According to rVV10, rhombohedral Sb2S2Te (R3m, #160) has a theoretical smallest valence-to-conduction band gap at the same k-point of 0.616 eV.
At the BLYP level, InBN2 (P-4m2) (+1.5% biaxial strain in the (110) plane, other dimensions held) shows a theoretical smallest valence-to-conduction band gap at the same k-point of 0.837 eV.
At the HSE06 level, wurtzite SiGe (P63mc) (at 1.5 GPa) shows a theoretical smallest valence-to-conduction band gap at the same k-point of 1.197 eV.
According to HSE06, trigonal TlAgGeF6 (P312, #149) has a theoretical smallest valence-to-conduction band gap at the same k-point of 5.177 eV.
At the mBJ level, tetragonal ordered Ga2SnTe0.5S0.5 (I-4, #82) shows a theoretical smallest valence-to-conduction band gap at the same k-point of 0.569 eV.
According to DD-RSH-CAM, Al2S3 (C2/m) (-1% biaxial strain in the (001) plane) has a theoretical smallest valence-to-conduction band gap at the same k-point of 4.183 eV. When unstrained Al2S3 (P61) is measured, the band gap is 4.1 eV.
At the rVV10 level, triclinic C5H3ClN2O2 (P1, #1) shows a theoretical smallest valence-to-conduction band gap at the same k-point of 2.594 eV.
According to HSE06, MgZn3Se2Te2 (P3m1) (at 6 GPa) has a theoretical smallest valence-to-conduction band gap at the same k-point of 1.931 eV.
According to PBEsol+D3, monoclinic PbBaS2 (Pm, #6) has a theoretical smallest valence-to-conduction band gap at the same k-point of 1.097 eV.
At the PBEsol level, Al5P3AsSb (R3m) (remark: doubtful: the gap is so narrow that the bands may be crossed or inverted) shows a theoretical smallest valence-to-conduction band gap at the same k-point of 0.681 eV.
At the HSE06 level, BaAgAuF6 (C2) (remark: doubtful: this method may have relaxed the cell to another structure than the given one) shows a theoretical smallest valence-to-conduction band gap at the same k-point of 2.732 eV.
At the WC level, monoclinic CoBr3 (C2/m, #12) (cell parameters taken from IrBr3) shows a theoretical smallest valence-to-conduction band gap at the same k-point of 0.782 eV.
At the HSE06 level, trigonal Ge2Bi2S5 (P-3m1, #164) shows a theoretical smallest valence-to-conduction band gap at the same k-point of 1.032 eV.
According to HSE06, tetragonal ordered Ga0.5Al0.5N (P-4m2, #115) (+1.6% (001) biaxial strain) has a theoretical smallest valence-to-conduction band gap at the same k-point of 3.983 eV, an elastic strain energy of 4.713 meV/atom and a direction-averaged in-plane stress σ_ip (positive for tension) of 4.256 GPa.
At the HSEsol level, monoclinic SnCaCl4 (C2/m, #12) shows a theoretical smallest valence-to-conduction band gap at the same k-point of 3.853 eV.
At the HSE06 level, monoclinic ordered AgBSe0.5Te1.5 (C2, #5) (-1.5% (001) biaxial strain) shows a theoretical smallest valence-to-conduction band gap at the same k-point of 1.675 eV.
At the HISS+SOC level, orthorhombic Au2RbPSe4 (I222, #23) shows a theoretical smallest valence-to-conduction band gap at the same k-point of 2.429 eV, a hole effective mass m_h* harmonically averaged over directions of 0.604 m₀, a Hill shear modulus of 6.03 GPa, an aggregate Young's modulus Y (VRH) of 15.96 GPa, a Hill-averaged Poisson ratio of 0.324 and a longitudinal wave velocity of the polycrystalline aggregate of 2.017 km s⁻¹.
According to r2SCANh, tetragonal NbFr2SeCl5 (I4mm, #107) (uniaxially strained by +3% along [001]) has a theoretical smallest valence-to-conduction band gap at the same k-point of 2.704 eV.
At the HSE06 level, hexagonal CuCaAs (P6_3/mmc, #194) shows a theoretical smallest valence-to-conduction band gap at the same k-point of 1.191 eV.
At the HSE06@PBE level, InAlN2 (P-4m2) (at 6 GPa) shows a theoretical smallest valence-to-conduction band gap at the same k-point of 2.432 eV. Experiment gives Al0.5In0.5N (alloy, wurtzite, P63mc) an optical gap of 2.56 eV (film, sputtered on sapphire, degenerate n-type 10^20-10^21 cm-3, Burstein-Moss shifted).
At the r2SCAN+D3(BJ) level, H (I4/mmm) shows a theoretical smallest valence-to-conduction band gap at the same k-point of 10.52 eV. In experiments on H2 (solid, P63/mmc), the band gap is 15.0 eV (solid molecular hydrogen).
According to DSH, CsH2I (Pmmn) has a theoretical smallest valence-to-conduction band gap at the same k-point of 7.316 eV.
At the r2SCAN level, rhombohedral ordered Mg0.4Cd0.6Se0.2Te0.8 (R3m, #160) (+0.8% (10-10) biaxial strain) shows a theoretical smallest valence-to-conduction band gap at the same k-point of 1.027 eV.
According to SCAN, tetragonal WAg2Se4 (I-42m, #121) has a theoretical smallest valence-to-conduction band gap at the same k-point of 1.446 eV.
According to HSE06, orthorhombic TaCa3N3 (Cmcm, #63) has a theoretical smallest valence-to-conduction band gap at the same k-point of 1.217 eV.
At the HSE06 level, rhombohedral Sr2NBr (R3m, #160) shows a theoretical smallest valence-to-conduction band gap at the same k-point of 2.996 eV.
According to PBEsol+SOC, tetragonal AgRaSF (P4/nmm, #129) has a theoretical smallest valence-to-conduction band gap at the same k-point of 1.050 eV.
According to WC, orthorhombic Al2STe2 (Imm2, #44) has a theoretical smallest valence-to-conduction band gap at the same k-point of 2.442 eV.
At the GW (G0W0 from r2SCAN) level, AgHg2AlSe2S2 (Cm) shows a theoretical smallest valence-to-conduction band gap at the same k-point of 0.897 eV.
According to TASK, tetragonal ordered GaP0.5As0.25Sb0.25 (P-42m, #111) (cell parameters taken from In4P2AsSb) (remark: doubtful: the gap is so narrow that the bands may be crossed or inverted) has a theoretical smallest valence-to-conduction band gap at the same k-point of 0.033 eV.
At the r2SCAN level, rhombohedral GeBiTe3 (R-3, #148) shows a theoretical smallest valence-to-conduction band gap at the same k-point of 0.652 eV.
According to HISS+SOC, AgHg2GaS4 (I-42m) (+2% biaxial strain in the (001) plane) has a theoretical smallest valence-to-conduction band gap at the same k-point of 1.687 eV, an elastic strain energy of 3.430 meV/atom and a direction-averaged in-plane stress σ_ip (positive for tension) of 1.160 GPa.